DFT results

When Hf_Mo + H adatom pair in a suspended 2H-MoTe₂ monolayer is calculated with r2SCAN+rVV10 (remark: the same atoms are lower as another defect; a lower bound, as the guest's own compounds aren't counted; not checked against measurements), the defect formation energy (DFE) at q = 0, Mo-rich, with Hf relative to hcp Hf and H relative to H₂ gas is -0.30 eV and the defect formation energy (DFE) at q = 0, Te-rich, with Hf relative to hcp Hf and H relative to H₂ gas is -0.96 eV. When the Ag adatom defect in free-standing monolayer InSe is calculated with rev-vdW-DF2 (remark: a carrier spreads over the cell; not checked against measurements), the defect formation energy in the neutral charge state, with the Ag chemical potential set by fcc Ag is 1.74 eV. We ran rev-vdW-DF2 on an adatom of Fe on free-standing monolayer h-BN (remark: not checked against measurements) and found that its neutral defect formation energy referenced to bcc Fe is 4.73 eV. When substitutional F at the S site in a freestanding 2H-MoS₂ monolayer under a tensile biaxial strain of 4% is calculated with HSE06 (remark: a lower bound, as the guest's own compounds aren't counted; not checked against measurements), the E_form of the neutral defect, Mo-rich, F reference: F₂ gas is -1.71 eV and the E_form of the neutral defect, S-rich, F reference: F₂ gas is -0.33 eV.